First-principles data

Compound & System & Theory & Remark & NQCC C_Q for ¹⁷O [MHz] & Quadrupolar asymmetry \\
\hline
non-crystalline InGaZnO4 formed by cooling at 270 kelvin per picosecond & O atom (bonded to 2 In, 1 Ga and 1 Zn; 3.94 Å from the defect) at interstitial H (charge -1; as a hydroxyl; nearest metals Zn at 2.5 Å, In at 2.7 Å, Ga at 2.9 Å, In at 3.0 Å and In at 3.0 Å) & r2SCAN & such values missed their lab check; a learned potential made the glass; it may ionize in a larger cell; metals trap two of the electrons, and in HSE06 such forms are almost never as stable as charge +1 & 3.12 & 0.23 \\